Calculated properties

According to TPSS, Vac_{Ge}^{×} in ordered Ge1.5Si1.5N4 [R3, No. 146] (supercell size: 28 atoms, reference: pure elements) (remark: doubtful: it includes the strain energy of another functional's geometry) has a formation energy of 7.70 eV.
According to revPBE, the (100) surface of In2GaP2As [Imm2] (8.2 Å film) has a computed band gap of 1.24 eV.
At the r2SCAN level, a (11-20)-oriented TiNbAlC surface [P-6m2, No. 187] (d_slab = 7.7 Å) shows a computed band gap of 0.00 eV.
At the r2SCAN level, a (010)-oriented orthorhombic Ca2Ge surface (d_slab = 7.2 Å) shows an electron affinity of 3.02 eV.
According to WC, a neutral N vacancy (site 2 of 3) in Ga2AlN3 [Cmc21] (24-atom cell) (remark: doubtful) has a net spin moment of the cell of 0.073 μB and a largest spin moment on one atom of 0.019 μB.
According to PBEsol, a (11-20)-oriented ordered PbSe0.2Te0.8 surface [R-3m, No. 166] (d_slab = 4.5 Å) has a mean distance to the nearest neighbour of 2.959 Å, a distance between the film's outermost nuclei of 2.536 Å and a shortest distance between two atoms of 2.821 Å.
At the PBE level, a (010)-oriented TiNbSi4 surface [P2_1/m, No. 11] (d_slab = 5.4 Å) shows a density of states within about 0.2 eV of the Fermi level of 0.488 states/eV per atom.
At the EAM (force field) level, a (100)-oriented PdNi surface [C2/m, No. 12] (d_slab = 13.0 Å) shows a surface energy of 1.55 J/m2.
At the PBEsol level, a sheet of BiSbTeSe2 shows a computed band gap of 0.49 eV.
According to SevenNet-l3i5 (machine-learned potential), a (11-20)-oriented In2Ga2AlAs5 surface [R3m, No. 160] (d_slab = 8.4 Å) has a surface energy of 0.47 J/m2.
According to LDA, ordered Si0.5Ge0.5 [P3m1, No. 156] has a lattice constant a of 3.875 Å and a lattice constant c of 6.403 Å.
At the RPBE level, a (11-20)-oriented ordered InP0.5Sb0.5 surface [P3m1, No. 156] (d_slab = 4.4 Å) shows a computed band gap of 1.71 eV.
As measured, CdS (P63mc) has a longitudinal speed of sound of 4.5 km/s (300 K), a transverse speed of sound of 1.76 km/s and a Debye temperature of 219 K. According to PBEsol+D3(BJ), zinc-blende CdS [F-43m, No. 216] has a longitudinal speed of sound in a polycrystal of 4.314 km/s, a transverse speed of sound in a polycrystal of 1.755 km/s and an elastic Debye temperature of 205.8 K.
According to PBEsol, a (11-20)-oriented CoAg surface [P-6m2, No. 187] (d_slab = 4.0 Å) has a net magnetic moment of 0.90 μB/atom.
According to PBEsol, Li_{Ag} in CoAgAl [P3m1, No. 156] (1 out of 9) has a lattice constant a of 2.749 Å, a lattice constant c of 6.295 Å, a mean distance from the doped site to its 12 nearest neighbours of 2.769 Å and a change in volume per atom of -0.757 %.
According to PBE, Vac_{Ti}^{×} in CaTiB4C4 [P4/m, No. 83] (supercell size: 40 atoms) has a density of states within about 0.4 eV of the Fermi level of 0.163 states/eV per atom.
At the PW91 level, a thin (001)-oriented layer of CuAuSn (~13 Å thick ({001} of the parent tetragonal lattice)) shows a work function of 4.53 eV.
According to PBEsol, Ba_{La} (site 2 of 2) in LiLa4AuO8 [Cmmm, No. 65] (1 out of 8) has a lattice constant a of 5.722 Å, a lattice constant b of 12.55 Å, a lattice constant c of 5.735 Å, a mean distance from the doped site to its 4 nearest neighbours of 2.564 Å and a change in volume per atom of 2.421 %.
According to PBE, a neutral O vacancy (site 2 of 8) in Mg2GaAl3O8 [Cm] (28-atom cell, from the pure elements) (remark: doubtful: it includes the strain energy of another functional's geometry) has a formation energy of 4.18 eV.
At the LAK level, the (11-20) surface of Al2NP [P3m1] (8.7 Å film) shows a computed smallest direct gap of 1.779 eV.
According to PET-MAD-S 1.6 (machine-learned potential), ScCu2N2I [P-6m2, No. 187] has a formation energy of -0.26 eV/atom.
At the revPBE level, a neutral F vacancy in AlF3 [Pm-3m] (32-atom cell) (remark: doubtful) shows a net spin moment of the cell of 1 μB.
According to vdW-DF, a (001)-oriented ZrSi2-type HfGe2 surface (d_slab = 9.4 Å) (remark: doubtful: it includes the strain energy of another functional's geometry) has a surface energy of 0.89 J/m2.
According to PBE, a (11-20)-oriented CoCuSbAs surface [P3m1, No. 156] (d_slab = 7.6 Å) (remark: doubtful: it includes the strain energy of another functional's geometry) has a surface energy of 0.94 J/m2.
According to PBE, SrIrO3 [Cmcm] has a volume of 12.6 Å³/atom.
According to PBEsol, the (100) surface of SrAgSF [P4/nmm] (6.1 Å film) has a computed band gap of 0.66 eV.
According to PBE+D4, Cd_{Al} (site 4 of 4) in ordered AlSe0.75S0.25 [P3m1, No. 156] (1 out of 16) has a net spin moment of the cell of 0.998 μB and a largest spin moment on one atom of 0.068 μB.
At the PBEsol level, a sheet of 1T-TiSe2 [P-3m1] (2 layers) shows a work function of 5.46 eV.
At the LDA level, the (100) surface of PbGeSSe [Pmn21] (10.2 Å film) shows an ionization energy of 4.81 eV.
At the r²SCAN+D3(BJ)-ATM level, a 2D slab of Bi3SbTe6 [Cm, No. 8] (1L nanosheet) shows an ionization energy of 5.39 eV.
According to r2SCAN, a neutral Sn vacancy (site 1 of 2) in Sn3GeO8 [Cmmm] (48-atom cell, from the pure elements) has a formation energy of 13.08 eV.
According to PBE, a (11-20)-oriented LiNbO2 surface [P6_3/mmc, No. 194] (d_slab = 5.7 Å) (remark: doubtful: the gap is so narrow that the bands may be crossed or inverted) has a computed band gap of 0.11 eV.